Relaxed structures from a DFT study of Co on Ge's site in Ge4Se3S (P-1)

They can include metastable forms and reference structures, such as a clean host or a free molecule. Learned potentials proposed many of the starting structures, and made any amorphous part.

A periodic cell (CoGe31S8Se24, charge +1, net moment 2 μB), relaxed in HSE06:
64
Lattice="-11.7588 0.0165 -0.0215 3.5389 -2.9523 -10.8487 -3.7098 -11.5476 0.0072" pbc="T T T"
Ge -5.921 -13.41 -9.495
Ge -3.491 -10.537 -9.454
Ge -1.119 -7.659 -9.518
Ge -6.982 -7.624 -9.517
Ge -11.796 -13.393 -9.416
Ge -9.346 -10.553 -9.436
Ge -4.533 -4.782 -9.409
Ge 1.336 -4.785 -9.433
Se -8.427 -13.794 -9.21
Se -2.528 -13.791 -9.178
Se -6.009 -10.884 -9.213
Se -9.477 -8.018 -9.248
Se -3.62 -8.005 -9.217
Se -7.056 -5.091 -9.233
Se -1.182 -5.13 -9.217
Se -0.111 -10.889 -9.146
S -8.882 -10.899 -7.074
S -3.057 -10.892 -7.081
S -9.968 -5.153 -7.09
S -4.086 -5.134 -7.057
Se -6.573 -7.953 -7.017
Se -0.699 -7.987 -7.002
Se -1.784 -2.199 -6.992
Se -7.663 -2.193 -6.853
Ge -8.802 -13.299 -6.702
Ge -2.999 -13.29 -6.716
Ge -6.508 -10.501 -6.724
Ge -0.692 -10.508 -6.689
Ge -9.927 -7.562 -6.747
Ge -4.045 -7.545 -6.723
Ge -7.597 -4.793 -6.722
Ge -1.7 -4.751 -6.736
Co -8.518 -1.542 -4.342
Ge -10.169 -9.732 -4.16
Ge -11.293 -3.994 -4.199
Ge -4.397 -9.688 -4.069
Ge -7.907 -6.921 -4.102
Ge -2.057 -6.901 -4.119
Ge -5.449 -3.931 -4.082
Ge -3.139 -1.108 -4.07
Se -9.993 -12.256 -3.881
Se -4.331 -12.24 -3.869
Se -11.288 -6.521 -3.861
S -8.91 -3.762 -3.878
S -7.816 -9.331 -3.761
S -2.012 -9.291 -3.807
Se -5.396 -6.478 -3.816
S -3.081 -3.524 -3.774
Se -9.38 -0.709 -2.133
Se -10.754 -9.376 -1.674
Se -11.819 -3.578 -1.709
Se -4.865 -9.345 -1.577
Se -8.363 -6.471 -1.603
Se -2.477 -6.44 -1.627
Se -5.991 -3.573 -1.609
Se -3.517 -0.678 -1.572
Ge -13.245 -9.805 -1.529
Ge -8.526 -3.924 -1.498
Ge -7.385 -9.688 -1.385
Ge -10.86 -6.851 -1.362
Ge -2.587 -3.895 -1.42
Ge -0.037 -1.074 -1.448
Ge -6.052 -1.041 -1.376
Ge -4.972 -6.809 -1.316

A periodic cell (CoGe31S8Se24, charge -3), relaxed in HSE06:
64
Lattice="-11.7588 0.0165 -0.0215 3.5389 -2.9523 -10.8487 -3.7098 -11.5476 0.0072" pbc="T T T"
Ge -5.906 -13.461 -9.475
Ge -6.98 -7.688 -9.495
Ge -11.836 -13.387 -9.37
Ge -9.404 -10.644 -9.356
Ge -1.031 -7.55 -9.386
Ge -4.563 -4.837 -9.428
Ge 1.313 -4.609 -9.417
Se -8.475 -13.853 -9.305
Se -5.86 -10.901 -9.251
Se -1.213 -4.986 -9.266
Ge -3.277 -10.634 -9.186
Se -9.464 -8.085 -9.194
Se -3.525 -8.043 -9.211
Se -7.076 -5.158 -9.21
Se -2.523 -13.716 -8.965
Se -0.069 -10.97 -8.773
S -8.709 -11.025 -7.058
S -4.1 -5.175 -7.09
S -9.964 -5.121 -7.083
Se -6.48 -8.043 -7.029
Se -0.7 -7.786 -6.962
Se -1.984 -2.161 -7.03
Se -7.581 -2.305 -6.878
S -3.057 -10.793 -6.817
Ge -6.34 -10.604 -6.786
Ge -3.967 -7.575 -6.76
Ge -1.731 -4.651 -6.776
Ge -4.847 -1.888 -6.769
Ge -10.017 -7.511 -6.717
Ge -7.61 -4.828 -6.682
Ge -2.679 -13.123 -6.037
Ge -12.476 -10.87 -6.007
Co -8.69 -1.418 -4.939
Ge -11.203 -4.019 -4.278
Ge -10.089 -9.804 -4.226
Ge -2.041 -6.854 -4.195
Ge -7.035 -12.596 -4.096
Ge -4.457 -9.632 -4.119
Ge -7.911 -6.924 -4.123
Ge -5.523 -3.896 -4.105
S -8.867 -3.684 -3.999
Se -10.042 -12.313 -3.948
Se -4.446 -12.173 -3.883
S -2.047 -9.244 -3.851
Se -11.278 -6.553 -3.869
Se -5.415 -6.442 -3.796
S -3.161 -3.462 -3.773
S -7.719 -9.326 -3.748
Se -9.336 -0.757 -2.607
Se -10.749 -9.412 -1.753
Se -11.817 -3.543 -1.784
Ge -13.234 -9.973 -1.654
Se -2.483 -6.383 -1.665
Se -6.036 -3.544 -1.651
Se -4.851 -9.304 -1.585
Se -8.384 -6.448 -1.644
Ge -8.578 -3.863 -1.644
Ge 0.113 -1.029 -1.576
Se -3.57 -0.626 -1.599
Ge -6.139 -0.989 -1.454
Ge -7.37 -9.648 -1.369
Ge -10.866 -6.89 -1.376
Ge -2.583 -3.843 -1.436
Ge -4.965 -6.778 -1.307

A periodic cell (CoGe31S8Se24, charge -3, net moment 2 μB), relaxed in HSE06 with forces of up to 0.14 eV/Å left:
64
Lattice="-11.7588 0.0165 -0.0215 3.5389 -2.9523 -10.8487 -3.7098 -11.5476 0.0072" pbc="T T T"
Ge -5.831 -13.489 -9.479
Ge -11.775 -13.374 -9.474
Ge -6.974 -7.733 -9.536
Ge -4.539 -4.839 -9.504
Ge -9.414 -10.625 -9.367
Ge -1.021 -7.53 -9.412
Ge 1.331 -4.593 -9.4
Se -8.39 -13.854 -9.331
Se -5.879 -10.912 -9.255
Ge -3.345 -10.569 -9.322
Se -7.054 -5.203 -9.293
Se -1.202 -4.968 -9.25
Se -9.461 -8.072 -9.192
Se -3.531 -8.009 -9.224
Se -2.46 -13.677 -8.941
Se -0.078 -10.974 -8.819
S -8.736 -11.026 -7.074
Se -6.507 -8.054 -7.053
S -4.115 -5.154 -7.131
S -9.918 -5.088 -7.097
Se -0.687 -7.767 -6.983
Se -7.475 -2.37 -7.035
Se -1.908 -2.167 -7.023
S -3.096 -10.752 -6.892
Ge -6.383 -10.614 -6.783
Ge -4.008 -7.549 -6.77
Ge -7.516 -4.853 -6.791
Ge -1.734 -4.672 -6.764
Ge -4.887 -1.917 -6.81
Ge -10.002 -7.474 -6.719
Ge -2.769 -12.992 -6.208
Ge -12.599 -10.78 -6.076
Co -8.735 -1.448 -4.836
Ge -10.158 -9.795 -4.192
Ge -2.024 -6.932 -4.203
Ge -11.21 -3.981 -4.232
Ge -6.915 -12.635 -4.131
Ge -4.404 -9.689 -4.118
Ge -7.929 -6.918 -4.128
Ge -5.493 -3.896 -4.113
Se -10.138 -12.288 -3.944
Se -11.27 -6.527 -3.858
S -8.875 -3.678 -3.932
Se -4.387 -12.227 -3.826
S -7.78 -9.332 -3.771
S -2.003 -9.316 -3.808
Se -5.419 -6.453 -3.816
S -3.115 -3.504 -3.778
Se -9.431 -0.707 -2.07
Se -10.744 -9.408 -1.703
Se -2.481 -6.415 -1.676
Se -11.814 -3.569 -1.737
Se -6.022 -3.543 -1.66
Se -4.861 -9.326 -1.606
Se -8.368 -6.463 -1.64
Ge -8.565 -3.879 -1.589
Se -3.588 -0.642 -1.647
Ge -6.147 -0.985 -1.468
Ge -13.254 -9.857 -1.448
Ge -7.394 -9.671 -1.406
Ge -10.854 -6.889 -1.355
Ge -2.575 -3.883 -1.436
Ge -0.029 -1.056 -1.357
Ge -4.958 -6.795 -1.329

A periodic cell (CoGe31S8Se24, charge -2, net moment 1 μB), relaxed in HSE06:
64
Lattice="-11.7588 0.0165 -0.0215 3.5389 -2.9523 -10.8487 -3.7098 -11.5476 0.0072" pbc="T T T"
Ge -5.859 -13.507 -9.464
Ge -6.978 -7.679 -9.533
Ge -4.555 -4.838 -9.462
Ge -11.814 -13.442 -9.432
Ge -9.367 -10.625 -9.384
Ge -3.408 -10.603 -9.36
Ge -1.045 -7.665 -9.409
Ge 1.34 -4.693 -9.371
Se -8.413 -13.854 -9.297
Se -5.931 -10.944 -9.243
Se -9.464 -8.083 -9.196
Se -3.552 -8.046 -9.209
Se -7.074 -5.158 -9.227
Se -1.173 -5.124 -9.177
Se -2.481 -13.777 -8.882
Se -0.102 -10.959 -8.945
S -8.782 -11.004 -7.068
S -9.948 -5.189 -7.055
S -4.126 -5.158 -7.098
S -3.091 -10.791 -6.955
Se -6.518 -8.033 -7.047
Se -7.493 -2.304 -6.98
Se -1.874 -2.195 -7
Se -0.644 -8.018 -6.924
Ge -6.419 -10.586 -6.77
Ge -4.904 -1.89 -6.78
Ge -9.902 -7.582 -6.692
Ge -4.019 -7.554 -6.738
Ge -7.568 -4.825 -6.692
Ge -1.753 -4.674 -6.709
Ge -0.781 -10.648 -6.446
Ge -2.771 -13.079 -6.155
Co -12.341 -12.826 -4.919
Ge -10.129 -9.817 -4.168
Ge -11.214 -3.979 -4.227
Ge -6.95 -12.613 -4.109
Ge -4.405 -9.647 -4.091
Ge -7.919 -6.915 -4.112
Ge -2.057 -6.863 -4.142
Ge -5.494 -3.888 -4.095
S -8.89 -3.628 -3.986
Se -10.054 -12.3 -3.919
Se -4.393 -12.196 -3.861
Se -11.288 -6.514 -3.862
S -7.778 -9.319 -3.755
S -2.026 -9.236 -3.795
Se -5.41 -6.451 -3.814
S -3.12 -3.484 -3.775
Se -9.383 -0.672 -2.302
Se -10.735 -9.393 -1.713
Se -11.815 -3.538 -1.748
Se -4.86 -9.302 -1.588
Se -8.374 -6.419 -1.647
Se -2.491 -6.377 -1.638
Ge -8.577 -3.828 -1.641
Se -6.025 -3.545 -1.646
Se -3.541 -0.633 -1.606
Ge -13.245 -9.858 -1.514
Ge 0.033 -1.017 -1.455
Ge -7.382 -9.66 -1.385
Ge -10.852 -6.87 -1.38
Ge -2.584 -3.836 -1.434
Ge -6.107 -0.993 -1.439
Ge -4.98 -6.772 -1.33

A periodic cell (CoGe31S8Se24, net moment 1 μB), relaxed in HSE06:
64
Lattice="-11.7588 0.0165 -0.0215 3.5389 -2.9523 -10.8487 -3.7098 -11.5476 0.0072" pbc="T T T"
Ge -5.943 -13.401 -9.502
Ge -3.499 -10.527 -9.469
Ge -6.974 -7.598 -9.522
Ge -1.107 -7.643 -9.514
Ge -11.787 -13.389 -9.351
Ge -9.343 -10.549 -9.418
Ge -4.515 -4.771 -9.389
Ge 1.37 -4.79 -9.416
Se -2.508 -13.798 -9.166
Se -6.017 -10.875 -9.217
Se -9.473 -8.01 -9.223
Se -3.61 -7.999 -9.218
Se -7.037 -5.068 -9.17
Se -1.149 -5.116 -9.21
Se -8.433 -13.794 -9.148
Se -0.114 -10.887 -9.131
S -8.885 -10.874 -7.056
S -3.065 -10.884 -7.1
S -9.964 -5.153 -7.074
Se -6.557 -7.955 -7.025
Se -0.702 -7.971 -7.007
S -4.056 -5.136 -7.044
Se -1.77 -2.198 -7.011
Se -7.658 -2.19 -6.759
Ge -2.997 -13.286 -6.7
Ge -6.501 -10.492 -6.726
Ge -0.7 -10.49 -6.676
Ge -9.926 -7.56 -6.724
Ge -4.031 -7.549 -6.718
Ge -7.597 -4.782 -6.655
Ge -1.673 -4.747 -6.722
Ge -8.806 -13.267 -6.619
Co -8.484 -1.575 -4.386
Ge -10.192 -9.731 -4.167
Ge -11.289 -4.007 -4.191
Ge -4.414 -9.698 -4.092
Ge -7.935 -6.915 -4.109
Ge -2.075 -6.9 -4.106
Ge -5.439 -3.928 -4.102
Ge -3.138 -1.112 -4.091
Se -10.028 -12.241 -3.91
Se -4.325 -12.249 -3.881
S -8.922 -3.753 -3.893
S -7.837 -9.325 -3.782
S -2.028 -9.302 -3.825
Se -11.31 -6.529 -3.847
Se -5.418 -6.477 -3.829
S -3.063 -3.536 -3.769
Se -9.275 -0.813 -2.225
Se -10.776 -9.387 -1.686
Se -11.834 -3.586 -1.706
Ge -13.248 -9.914 -1.584
Se -4.898 -9.335 -1.605
Se -8.382 -6.476 -1.624
Se -2.502 -6.442 -1.623
Se -6.011 -3.562 -1.649
Se -3.52 -0.667 -1.609
Ge -8.55 -3.91 -1.516
Ge 0.057 -1.09 -1.491
Ge -7.41 -9.683 -1.412
Ge -2.606 -3.893 -1.417
Ge -6.064 -1.027 -1.401
Ge -10.882 -6.86 -1.346
Ge -5.004 -6.807 -1.336

A periodic cell (CoGe31S8Se24, net moment 3 μB), relaxed in HSE06:
64
Lattice="-11.7588 0.0165 -0.0215 3.5389 -2.9523 -10.8487 -3.7098 -11.5476 0.0072" pbc="T T T"
Ge -5.929 -13.399 -9.509
Ge -3.489 -10.531 -9.468
Ge -1.106 -7.657 -9.519
Ge -6.982 -7.605 -9.527
Ge -11.792 -13.392 -9.409
Ge -9.342 -10.552 -9.429
Ge -4.533 -4.761 -9.411
Ge 1.356 -4.79 -9.426
Se -8.422 -13.784 -9.168
Se -2.516 -13.801 -9.159
Se -6.006 -10.875 -9.214
Se -9.475 -8.016 -9.223
Se -3.608 -8.004 -9.223
Se -7.053 -5.074 -9.194
Se -1.16 -5.131 -9.213
Se -0.109 -10.887 -9.133
S -8.881 -10.876 -7.06
S -3.065 -10.885 -7.093
S -9.974 -5.152 -7.075
S -4.062 -5.132 -7.061
Se -6.552 -7.952 -7.03
Se -0.694 -7.983 -7.004
Se -1.761 -2.2 -7.006
Se -7.661 -2.191 -6.845
Ge -2.992 -13.282 -6.697
Ge -6.499 -10.491 -6.723
Ge -0.701 -10.497 -6.683
Ge -9.92 -7.56 -6.723
Ge -4.03 -7.539 -6.722
Ge -7.608 -4.779 -6.68
Ge -1.682 -4.75 -6.728
Ge -8.813 -13.266 -6.642
Co -8.543 -1.536 -4.362
Ge -10.183 -9.744 -4.156
Ge -11.292 -4.008 -4.181
Ge -4.397 -9.708 -4.092
Ge -7.925 -6.922 -4.106
Ge -2.076 -6.903 -4.112
Ge -5.441 -3.937 -4.106
Ge -3.124 -1.121 -4.112
Se -10.008 -12.257 -3.901
Se -4.32 -12.254 -3.862
S -8.911 -3.775 -3.887
S -7.824 -9.328 -3.775
S -2.019 -9.293 -3.806
Se -11.309 -6.53 -3.849
Se -5.408 -6.482 -3.829
S -3.07 -3.545 -3.773
Se -9.375 -0.728 -2.128
Se -10.765 -9.389 -1.679
Se -11.821 -3.583 -1.698
Se -4.888 -9.334 -1.603
Se -8.368 -6.482 -1.617
Se -2.497 -6.437 -1.625
Se -5.986 -3.573 -1.643
Se -3.52 -0.68 -1.619
Ge -13.256 -9.832 -1.53
Ge -8.521 -3.928 -1.505
Ge -7.398 -9.694 -1.405
Ge -10.869 -6.864 -1.351
Ge -2.592 -3.897 -1.419
Ge -0.025 -1.079 -1.435
Ge -6.044 -1.037 -1.393
Ge -4.994 -6.808 -1.333

A periodic cell (CoGe31S8Se24, charge +1, net moment 2 μB), relaxed in DD-RSH-CAM:
64
Lattice="-11.7588 0.0165 -0.0215 3.5389 -2.9523 -10.8487 -3.7098 -11.5476 0.0072" pbc="T T T"
Ge -11.814 -13.384 -9.47
Ge -5.933 -13.406 -9.503
Ge -3.496 -10.541 -9.456
Ge -1.117 -7.661 -9.518
Ge -6.984 -7.616 -9.531
Ge -9.346 -10.554 -9.433
Ge -4.535 -4.778 -9.409
Ge 1.341 -4.795 -9.429
Se -8.434 -13.791 -9.198
Se -2.542 -13.795 -9.175
Se -6.021 -10.877 -9.216
Se -9.482 -8.015 -9.244
Se -3.624 -8.007 -9.216
Se -7.061 -5.085 -9.23
Se -1.18 -5.13 -9.206
Se -0.121 -10.878 -9.147
S -8.894 -10.879 -7.06
S -3.082 -10.878 -7.079
S -9.971 -5.144 -7.073
Se -6.573 -7.951 -7.02
Se -0.697 -7.995 -6.993
S -4.088 -5.123 -7.043
Se -1.78 -2.199 -6.986
Se -7.651 -2.201 -6.902
Ge -8.809 -13.28 -6.677
Ge -3.004 -13.279 -6.706
Ge -6.51 -10.501 -6.712
Ge -0.71 -10.511 -6.68
Ge -9.916 -7.558 -6.726
Ge -4.045 -7.536 -6.71
Ge -7.598 -4.789 -6.701
Ge -1.702 -4.758 -6.71
Co -8.566 -1.506 -4.422
Ge -10.15 -9.744 -4.171
Ge -11.275 -4.017 -4.212
Ge -4.405 -9.689 -4.084
Ge -7.899 -6.925 -4.106
Ge -2.071 -6.901 -4.123
Ge -5.436 -3.933 -4.095
Ge -3.135 -1.115 -4.087
Se -9.98 -12.26 -3.882
Se -4.317 -12.243 -3.868
Se -11.298 -6.542 -3.866
S -8.902 -3.792 -3.89
S -7.793 -9.334 -3.768
S -2.021 -9.295 -3.82
Se -5.382 -6.482 -3.816
S -3.069 -3.535 -3.778
Se -9.391 -0.693 -2.088
Se -10.758 -9.383 -1.679
Se -11.81 -3.58 -1.711
Se -4.858 -9.344 -1.572
Se -8.347 -6.484 -1.597
Se -2.464 -6.441 -1.62
Se -5.983 -3.579 -1.615
Se -3.495 -0.686 -1.573
Ge -13.261 -9.788 -1.529
Ge -8.523 -3.936 -1.502
Ge -7.384 -9.689 -1.384
Ge -10.855 -6.86 -1.361
Ge -2.576 -3.892 -1.413
Ge -0.046 -1.072 -1.431
Ge -6.033 -1.043 -1.367
Ge -4.966 -6.805 -1.302

A periodic cell (CoGe31S8Se24, net moment 3 μB), relaxed in DD-RSH-CAM:
64
Lattice="-11.7588 0.0165 -0.0215 3.5389 -2.9523 -10.8487 -3.7098 -11.5476 0.0072" pbc="T T T"
Ge -6.974 -7.613 -9.556
Ge -11.79 -13.392 -9.466
Ge -5.91 -13.4 -9.517
Ge -3.486 -10.529 -9.473
Ge -1.103 -7.658 -9.525
Ge -9.338 -10.558 -9.44
Ge -4.519 -4.769 -9.424
Ge 1.357 -4.795 -9.43
Se -8.405 -13.788 -9.168
Se -6.006 -10.874 -9.216
Se -9.471 -8.021 -9.228
Se -3.607 -8.001 -9.216
Se -7.048 -5.082 -9.22
Se -1.162 -5.132 -9.2
Se -2.514 -13.802 -9.144
Se -0.11 -10.887 -9.128
S -8.876 -10.874 -7.063
S -3.074 -10.867 -7.093
S -9.955 -5.158 -7.076
S -4.06 -5.119 -7.056
Se -0.685 -7.999 -6.997
Se -6.555 -7.949 -7.039
Se -1.741 -2.193 -6.994
Se -7.632 -2.212 -6.906
Ge -2.979 -13.257 -6.679
Ge -6.497 -10.491 -6.71
Ge -0.707 -10.508 -6.672
Ge -9.901 -7.563 -6.714
Ge -4.034 -7.526 -6.705
Ge -7.582 -4.794 -6.697
Ge -1.678 -4.751 -6.699
Ge -8.8 -13.269 -6.642
Co -8.614 -1.492 -4.429
Ge -10.181 -9.745 -4.164
Ge -11.29 -4.024 -4.19
Ge -4.412 -9.7 -4.088
Ge -7.919 -6.928 -4.119
Ge -2.08 -6.916 -4.12
Ge -5.444 -3.936 -4.117
Ge -3.136 -1.119 -4.122
Se -10.017 -12.256 -3.906
S -8.921 -3.788 -3.895
Se -4.325 -12.248 -3.843
S -7.819 -9.333 -3.777
S -2.029 -9.306 -3.798
Se -11.313 -6.545 -3.843
Se -5.399 -6.483 -3.826
S -3.076 -3.545 -3.776
Se -9.403 -0.71 -2.072
Se -10.763 -9.396 -1.676
Se -11.829 -3.583 -1.699
Se -4.887 -9.332 -1.586
Se -8.356 -6.488 -1.617
Se -2.49 -6.431 -1.624
Se -5.995 -3.574 -1.647
Se -3.519 -0.677 -1.614
Ge -13.272 -9.806 -1.5
Ge -8.534 -3.932 -1.505
Ge -7.405 -9.689 -1.397
Ge -2.599 -3.89 -1.413
Ge -0.058 -1.074 -1.396
Ge -6.051 -1.034 -1.388
Ge -10.862 -6.872 -1.336
Ge -4.99 -6.801 -1.317

A periodic cell (CoGe31S8Se24, charge -1, net moment 2 μB), relaxed in DD-RSH-CAM with forces of up to 0.15 eV/Å left:
64
Lattice="-11.7588 0.0165 -0.0215 3.5389 -2.9523 -10.8487 -3.7098 -11.5476 0.0072" pbc="T T T"
Ge -6.967 -7.644 -9.562
Ge -11.755 -13.422 -9.49
Ge -5.839 -13.444 -9.482
Ge -3.485 -10.529 -9.478
Ge -1.08 -7.687 -9.48
Ge -9.346 -10.583 -9.417
Ge -4.48 -4.798 -9.416
Ge 1.389 -4.801 -9.393
Se -8.335 -13.819 -9.155
Se -5.992 -10.912 -9.219
Se -9.47 -8.043 -9.21
Se -3.594 -8.002 -9.207
Se -1.128 -5.158 -9.162
Se -7.016 -5.12 -9.218
Se -2.466 -13.817 -9.059
Se -0.106 -10.923 -9.06
S -8.857 -10.903 -7.053
S -3.108 -10.851 -7.091
S -9.928 -5.188 -7.052
Se -6.538 -7.977 -7.046
Se -0.675 -8.049 -6.954
S -4.038 -5.14 -7.043
Se -7.553 -2.27 -6.993
Se -1.679 -2.198 -6.956
Ge -6.478 -10.517 -6.714
Ge -9.881 -7.597 -6.682
Ge -4.018 -7.544 -6.691
Ge -7.545 -4.815 -6.685
Ge -1.647 -4.763 -6.666
Ge -8.765 -13.305 -6.622
Ge -2.928 -13.211 -6.573
Ge -0.755 -10.567 -6.588
Co -8.756 -1.395 -4.824
Ge -10.179 -9.8 -4.168
Ge -11.225 -4.003 -4.203
Ge -6.931 -12.611 -4.081
Ge -4.44 -9.672 -4.064
Ge -7.935 -6.914 -4.108
Ge -2.08 -6.891 -4.109
Ge -5.478 -3.898 -4.095
Se -10.104 -12.287 -3.942
S -8.902 -3.721 -3.948
Se -4.407 -12.209 -3.823
S -7.814 -9.325 -3.776
S -2.058 -9.267 -3.776
Se -11.308 -6.542 -3.85
Se -5.413 -6.463 -3.823
S -3.108 -3.494 -3.768
Se -9.436 -0.693 -2.204
Se -10.757 -9.416 -1.689
Se -11.823 -3.564 -1.719
Se -4.901 -9.305 -1.569
Se -8.374 -6.454 -1.623
Se -2.502 -6.397 -1.62
Ge -8.578 -3.863 -1.599
Se -6.028 -3.547 -1.644
Se -3.588 -0.639 -1.593
Ge -13.275 -9.855 -1.489
Ge -6.147 -0.996 -1.459
Ge -7.434 -9.656 -1.399
Ge -10.864 -6.888 -1.358
Ge -2.593 -3.851 -1.425
Ge -0.029 -1.041 -1.399
Ge -5.003 -6.773 -1.322

A periodic cell (CoGe31S8Se24, charge -3, net moment 2 μB), relaxed in DD-RSH-CAM:
64
Lattice="-11.7588 0.0165 -0.0215 3.5389 -2.9523 -10.8487 -3.7098 -11.5476 0.0072" pbc="T T T"
Ge -6.985 -7.74 -9.553
Ge -5.839 -13.481 -9.496
Ge -11.775 -13.383 -9.503
Ge -4.538 -4.828 -9.52
Ge -9.418 -10.616 -9.367
Ge -1.038 -7.531 -9.43
Ge 1.329 -4.613 -9.402
Se -8.397 -13.838 -9.323
Se -5.909 -10.907 -9.26
Ge -3.369 -10.567 -9.35
Se -7.058 -5.209 -9.291
Se -1.205 -4.967 -9.252
Se -9.479 -8.065 -9.197
Se -3.553 -8.003 -9.225
Se -2.469 -13.68 -8.972
Se -0.098 -10.976 -8.829
S -8.76 -11.022 -7.064
Se -6.517 -8.048 -7.056
S -9.925 -5.083 -7.09
S -4.123 -5.148 -7.126
Se -7.462 -2.372 -7.065
Se -0.699 -7.773 -6.988
Se -1.913 -2.165 -7.023
S -3.127 -10.759 -6.918
Ge -6.403 -10.606 -6.775
Ge -4.016 -7.543 -6.754
Ge -7.513 -4.853 -6.786
Ge -1.74 -4.683 -6.754
Ge -4.877 -1.913 -6.791
Ge -10.006 -7.469 -6.708
Ge -2.802 -13.023 -6.296
Ge -12.62 -10.751 -6.146
Co -8.729 -1.463 -4.874
Ge -10.181 -9.8 -4.191
Ge -2.042 -6.952 -4.203
Ge -11.233 -3.983 -4.226
Ge -6.903 -12.646 -4.139
Ge -4.414 -9.702 -4.122
Ge -7.946 -6.921 -4.144
Ge -5.494 -3.902 -4.125
Se -10.128 -12.289 -3.931
Se -11.284 -6.533 -3.856
S -8.899 -3.705 -3.923
Se -4.364 -12.232 -3.823
S -7.798 -9.334 -3.784
S -2.017 -9.338 -3.815
Se -5.432 -6.461 -3.82
S -3.118 -3.514 -3.783
Se -9.448 -0.689 -1.939
Se -10.767 -9.413 -1.689
Se -2.49 -6.427 -1.662
Se -11.827 -3.575 -1.715
Se -6.026 -3.551 -1.66
Se -4.878 -9.321 -1.606
Se -8.374 -6.464 -1.643
Ge -8.569 -3.88 -1.584
Se -3.584 -0.648 -1.646
Ge -6.144 -0.994 -1.457
Ge -13.283 -9.821 -1.417
Ge -7.415 -9.666 -1.413
Ge -2.591 -3.889 -1.43
Ge -10.865 -6.894 -1.346
Ge -4.975 -6.791 -1.322
Ge -0.067 -1.054 -1.319

A periodic cell (CoGe31S8Se24, charge +1), relaxed in DD-RSH-CAM:
64
Lattice="-11.7588 0.0165 -0.0215 3.5389 -2.9523 -10.8487 -3.7098 -11.5476 0.0072" pbc="T T T"
Ge -3.493 -10.529 -9.474
Ge -1.068 -7.731 -9.455
Ge -6.956 -7.597 -9.529
Ge -11.804 -13.402 -9.423
Ge -5.859 -13.423 -9.448
Ge -9.335 -10.594 -9.39
Ge -4.48 -4.776 -9.354
Ge 1.394 -4.816 -9.36
Se -6.002 -10.893 -9.194
Se -9.457 -8.047 -9.208
Se -3.587 -8.011 -9.184
Se -8.35 -13.802 -9.084
Se -1.113 -5.195 -9.135
Se -7.009 -5.071 -9.139
Se -2.485 -13.822 -8.971
Se -0.111 -10.93 -8.981
S -8.864 -10.876 -7.026
S -3.105 -10.858 -7.048
Se -6.538 -7.949 -7.025
S -9.941 -5.231 -7.034
S -4.017 -5.137 -7.006
Se -0.659 -8.098 -6.91
Se -7.607 -2.241 -6.878
Se -1.665 -2.2 -6.919
Ge -6.485 -10.484 -6.691
Ge -9.86 -7.644 -6.687
Ge -4.012 -7.539 -6.675
Ge -1.628 -4.779 -6.651
Ge -0.788 -10.59 -6.555
Ge -7.582 -4.843 -6.602
Ge -8.766 -13.264 -6.548
Ge -2.94 -13.18 -6.534
Co -8.668 -1.417 -4.821
Ge -10.241 -9.757 -4.194
Ge -7.917 -6.94 -4.159
Ge -11.232 -3.966 -4.239
Ge -4.489 -9.636 -4.074
Ge -2.077 -6.831 -4.132
Ge -5.431 -3.957 -4.102
Ge -3.22 -1.123 -4.091
Se -10.182 -12.351 -4.02
S -8.826 -3.567 -4.021
Se -4.446 -12.211 -3.897
S -2.085 -9.229 -3.861
Se -11.276 -6.49 -3.869
S -7.877 -9.351 -3.8
Se -5.393 -6.516 -3.815
S -3.065 -3.533 -3.757
Se -9.369 -0.728 -2.546
Ge -13.286 -9.894 -1.664
Se -10.79 -9.383 -1.72
Se -8.384 -6.39 -1.684
Se -11.777 -3.571 -1.749
Se -4.936 -9.346 -1.562
Se -2.479 -6.434 -1.621
Ge -8.521 -3.813 -1.591
Se -5.978 -3.572 -1.639
Ge 0.061 -1.056 -1.562
Se -3.66 -0.645 -1.617
Ge -6.195 -1.045 -1.458
Ge -7.484 -9.661 -1.418
Ge -10.874 -6.824 -1.375
Ge -2.562 -3.888 -1.405
Ge -4.996 -6.804 -1.312

A periodic cell (CoGe31S8Se24, charge +1, net moment 2 μB), relaxed in DD-RSH-CAM with forces of up to 0.17 eV/Å left:
64
Lattice="-11.7588 0.0165 -0.0215 3.5389 -2.9523 -10.8487 -3.7098 -11.5476 0.0072" pbc="T T T"
Ge -11.789 -13.399 -9.504
Ge -5.892 -13.416 -9.494
Ge -3.51 -10.53 -9.482
Ge -1.106 -7.681 -9.502
Ge -6.97 -7.636 -9.534
Ge -9.338 -10.565 -9.422
Ge -4.497 -4.787 -9.396
Ge 1.375 -4.809 -9.41
Se -8.386 -13.796 -9.182
Se -6.024 -10.887 -9.212
Se -9.475 -8.027 -9.24
Se -3.621 -8.001 -9.209
Se -1.146 -5.15 -9.187
Se -7.028 -5.103 -9.236
Se -2.507 -13.807 -9.143
Se -0.113 -10.902 -9.117
S -8.891 -10.894 -7.054
S -3.089 -10.876 -7.096
S -9.943 -5.178 -7.068
Se -6.564 -7.955 -7.019
Se -0.679 -8.024 -6.972
S -4.065 -5.134 -7.032
Se -7.599 -2.233 -6.955
Se -1.724 -2.21 -6.965
Ge -8.781 -13.295 -6.661
Ge -2.967 -13.255 -6.689
Ge -6.506 -10.502 -6.707
Ge -0.732 -10.532 -6.67
Ge -9.884 -7.593 -6.719
Ge -4.032 -7.545 -6.699
Ge -7.562 -4.817 -6.714
Ge -1.674 -4.774 -6.697
Co -8.654 -1.441 -4.608
Ge -10.167 -9.741 -4.177
Ge -11.284 -4.017 -4.221
Ge -6.877 -12.64 -4.062
Ge -4.427 -9.676 -4.051
Ge -7.911 -6.921 -4.115
Ge -2.08 -6.89 -4.112
Ge -5.446 -3.917 -4.086
Se -10.044 -12.256 -3.898
Se -11.299 -6.54 -3.858
S -8.923 -3.738 -3.91
Se -4.352 -12.227 -3.849
S -7.805 -9.331 -3.77
S -2.038 -9.281 -3.798
Se -5.397 -6.476 -3.814
S -3.078 -3.512 -3.773
Se -9.415 -0.691 -2.145
Se -10.765 -9.387 -1.681
Se -11.814 -3.566 -1.72
Se -8.361 -6.455 -1.613
Se -2.468 -6.426 -1.61
Se -5.997 -3.571 -1.605
Se -3.555 -0.675 -1.567
Ge -13.268 -9.808 -1.517
Se -4.885 -9.335 -1.547
Ge -8.538 -3.893 -1.532
Ge -7.414 -9.677 -1.387
Ge -10.863 -6.86 -1.356
Ge -2.581 -3.878 -1.41
Ge -0.047 -1.062 -1.419
Ge -6.093 -1.039 -1.387
Ge -4.973 -6.79 -1.301
